{"compound": "I4/m Ti5Se4(100) on P-4m2 InGaP2(100) [zincblende (110)]", "method": "r2SCAN+rVV10 with HSE06 band edges", "remark": "this method failed a lab check: a barrier's change between two metals on one substrate", "electron barrier [eV]": 0.50, "hole barrier [eV]": 1.28}
{"compound": "CaMg2N2(0001) with a tetragonal HfO2(101) overlayer", "method": "r2SCAN+rVV10", "work of separation [J/m²]": 2.08, "shortest distance across [Å]": 1.88, "interface dipole [eV]": 2.93}
{"compound": "Si(001)/NiSi(001) heterointerface with Al atoms occupying Si sites", "system": "1.12×10¹⁴ cm⁻²", "method": "r2SCAN meta-GGA", "remark": "the contact is strongly strained; an idealized interface; this method failed its lab check", "energy relative to the main interface site (in place of Si, in the interior of Si) [eV]": 1.44, "energy relative to the main interface site (in place of Si, in the seventh atomic layer of Si) [eV]": 1.37, "energy relative to the main interface site (in place of Si, in the third atomic layer of Si) [eV]": 0.92, "energy relative to the main interface site (in place of Si, in the first atomic layer of Si) [eV]": 0.16, "energy relative to the main interface site (as an interstitial, in the interface) [eV]": 0.02, "energy relative to the main interface site (in place of Si, in the second atomic layer of NiSi) [eV]": 0.00}
{"compound": "Fd-3m Ge(110) on P-4m2 AlGaAs2(112) [zincblende (110)], fit 2", "method": "r2SCAN+rVV10", "remark": "not checked against measurements", "valence offset (film less substrate) [eV]": 0.84, "conduction offset (film less substrate) [eV]": -0.17}
{"compound": "Zr2N2S(10-10)/c-BN(110)", "method": "r2SCAN+rVV10 with HSE06 band edges", "valence offset (film less substrate) [eV]": 2.10, "conduction offset (film less substrate) [eV]": -2.26}
{"compound": "Ge(110) covered by YPt3", "method": "r2SCAN meta-GGA", "interface energy [J/m²]": 0.11}
{"compound": "Al0.125Ga0.875Sb/InAs interface, strained to InAs (001)", "method": "HSE06 + spin-orbit coupling", "electron barrier from the first layer into the second [eV]": -0.991, "hole barrier from the first layer into the second [eV]": 0.558, "computed first layer's gap [eV]": 0.733, "computed second layer's gap [eV]": 0.300}
{"compound": "ErSi on SiGe(001)", "method": "r2SCAN with HSE06 band edges", "remark": "4f levels left out", "electron barrier [eV]": 0.59, "hole barrier [eV]": 0.44}